{"compound": "TiAlN2", "space_group": "I41/amd", "system": "Au on Ti's site, an ordered alloy", "method": "r²SCAN", "q_Bader(Au) [e]": 0.33, "Au magnetic moment [Bohr magnetons]": 0.0, "defect relaxation volume [Å^3]": 9.4, "shortest gold-nitrogen distance [Å]": 2.18, "shortest gold-titanium distance [Å]": 2.80, "shortest gold-aluminum distance [Å]": 2.81}
{"compound": "CoSi2", "space_group": "Fm-3m, no. 225", "system": "Au_Co defect", "method": "r²SCAN", "q_Bader(Au) [e]": -1.84, "Au magnetic moment [Bohr magnetons]": 0.0, "defect relaxation volume [Å^3]": 11.8, "shortest gold-silicon distance [Å]": 2.50}
{"compound": "single Au atom on suspended single-layer 1T-SnS2 with one V_S in the top face", "system": "landing site when arriving from above", "method": "r2SCAN+rVV10", "net atomic charge of Au from Bader analysis [e]": -0.40, "distance of closest approach between Au and Sn atoms [Å]": 2.74}
{"compound": "one Au atom on free-standing pristine monolayer 1H-NbS2", "system": "where it lands", "method": "rev-vdW-DF2", "net atomic charge of Au from Bader analysis [e]": 0.24, "Hirshfeld magnetic moment of Au [Bohr magnetons]": 0.00, "total spin moment of the cell [Bohr magnetons]": 0, "distance of closest approach between Au and S atoms [Å]": 2.47, "distance of closest approach between Au and Nb atoms [Å]": 2.92}
{"compound": "single Au atom on Se-deficient freestanding monolayer 1H-WSe2, one Se atom removed from the top surface", "system": "adsorption minimum, atom coming from beneath the sheet", "method": "r2SCAN+rVV10", "net atomic charge of Au from Bader analysis [e]": -0.10, "Hirshfeld magnetic moment of Au [Bohr magnetons]": 0.56, "total spin moment of the cell [Bohr magnetons]": 1, "distance of closest approach between Au and Se atoms [Å]": 2.84}
{"compound": "single Au atom on freestanding InSe monolayer with one Se vacancy in the top Se layer", "system": "adsorption minimum, atom coming from beneath the sheet", "method": "r2SCAN+rVV10", "net atomic charge of Au from Bader analysis [e]": -0.07, "Hirshfeld magnetic moment of Au [Bohr magnetons]": 0.45, "total spin moment of the cell [Bohr magnetons]": 1, "distance of closest approach between Au and Se atoms [Å]": 2.75}
{"compound": "Ta2N", "space_group": "P-31m", "system": "Au on Ta's site", "method": "r²SCAN", "q_Bader(Au) [e]": -0.75, "Au magnetic moment [Bohr magnetons]": 0.0, "defect relaxation volume [Å^3]": 3.9, "shortest gold-nitrogen distance [Å]": 2.41, "shortest gold-tantalum distance [Å]": 2.71}
{"compound": "single interstitial Au atom in a-Ta50N32O18", "system": "atom relaxed after insertion at the largest voids, unweighted mean over sites", "method": "r²SCAN", "remark": "a learned potential made the glass", "Bader charge of Au at the transition state of the easiest hop [e]": -0.67, "V_Bader(Au) at the lowest-barrier saddle point [Å^3]": 24.2, "Au magnetic moment at the saddle point of the easiest hop [Bohr magnetons]": 0.0, "nearest-neighbour distance of Au at the saddle point of the lowest-barrier hop [Å]": 2.40}